DFT results

The reaction O-[C6H11]* + HfCl4 → O-HfCl3* + [C6H11]Cl at a full inhibitor layer of 3-hexyne (bound by hexyne + H* → C6H11*; 3.1 per nm²) on TiN(111) with a full monolayer of O at the next-layer N lattice sites and 1/3 ML H bonded to O (supercell area of 1.62 nm²) was studied in rev-vdW-DF2//r2SCAN+rVV10 (remark: not checked against measurements; from a constrained structure, not a true saddle), where its energy of the transition state with respect to the separated reactants equals 4.16 eV and its surface reaction barrier starting from the adsorbed state equals 4.53 eV. Tetrakis(dimethylamido)hafnium adsorbed on a full inhibitor layer of 1,3-diisopropylimidazol-2-ylidene (bound by IiPr → IiPr*; 1.3 per nm²) on bare Cu(111) slab (supercell area of 1.48 nm²) was studied in transition-state theory on rev-vdW-DF2//r2SCAN+rVV10 (remark: not checked against measurements; with estimated vibrations), where its lg(k_des/s⁻¹), molecular desorption, T = 150 °C equals 11.8. The reaction O-H* + Ru(acac)3 → O-Ru(acac)2* + Hacac (Ru(acac)3 = tris(acetylacetonato)ruthenium) on amorphous HfO₂ surface bearing 6.7 OH groups per nm² (supercell area of 2.39 nm²) was studied in HSE06-D3(BJ)//r2SCAN+rVV10 (remark: not checked against measurements; one patch of a glass that a learned potential made), where its reaction energy before product desorption, relative to the separated reactants equals -1.01 eV, its reaction energy to the fully separated products, referenced to the separated reactants equals -0.76 eV and its desorption energy E_des of the gas-phase product equals 0.25 eV. Within transition-state theory on rev-vdW-DF2//r2SCAN+rVV10, triethylaluminium adsorbed on a full inhibitor layer of aniline (bound by aniline → C6H6N* + ½ H2; 2.7 per nm²) on bare W(110) slab (supercell area of 1.48 nm²) (remark: not checked against measurements; with estimated vibrations) is found to have an Arrhenius Ea for molecular desorption at 250 °C of 1.17 eV, a lg(k_des/s⁻¹), molecular desorption, T = 150 °C of 6.5, a lg(k_des/s⁻¹), molecular desorption, T = 250 °C of 9.2 and a lg(k_des/s⁻¹), molecular desorption, T = 350 °C of 11.0. Within transition-state theory on optB88-vdW//r2SCAN+rVV10, the reaction [C2H3O2]* + CoCp2 → C5H5* + [C2H3O2]Co(C5H5)* (CoCp2 = bis(cyclopentadienyl)cobalt) at a full inhibitor layer of acetic acid (bound by AcOH → C2H3O2* + ½ H2; 7.6 per nm²) on bare Ru(0001) slab (supercell area 1.57 nm², p_gas = 10 Pa) (remark: not checked against measurements; from a constrained structure, not a true saddle; the final products' energy is unknown; with estimated vibrations) is found to have a log10 of the net rate per site in s⁻¹ at 150 °C, for this reaction in the absence of competing ones of -59.3, a log10 of the net rate per site in s⁻¹ at 250 °C, for this reaction in the absence of competing ones of -48.2 and a log10 of the net rate per site in s⁻¹ at 350 °C, for this reaction in the absence of competing ones of -40.5. Within r2SCAN+rVV10, the reaction Ru(EtCp)2 → RuC14H17* + H* (Ru(EtCp)2 = bis(ethylcyclopentadienyl)ruthenium) at a full inhibitor layer of (dimethylamino)trimethylsilane (bound by SiMe3(NMe2) → SiC3H9* + C2H6N*; 0.7 per nm²) on dried amorphous SiO2, with strained, exposed Si and 1.4 free OH per nm² (1.45 nm² cell) (remark: not checked against measurements; an unconfirmed saddle; one patch of a glass that a learned potential made; the slab has a lower form) is found to have an energy of the transition state with respect to the separated reactants of 0.92 eV and a surface reaction barrier starting from the adsorbed state of 1.97 eV. The reaction Ru(tmm)(CO)3 → Ru(tmm)(CO)2* + CO* (Ru(tmm)(CO)3 = tricarbonyl(trimethylenemethane)ruthenium) at a full inhibitor layer of butanal (bound by butanal → C4H7O* + ½ H2; 6.1 per nm²) on bare Co(0001) slab (supercell area 1.47 nm², p_gas = 10 Pa) was studied in transition-state theory on rev-vdW-DF2//r2SCAN+rVV10 (remark: not checked against measurements; from a constrained structure, not a true saddle; the inhibitors move aside, over an unknown barrier; with estimated vibrations), where its decadic logarithm of the rate coefficient in s⁻¹ for reaction out of the adsorbed state at 250 °C equals -45.1.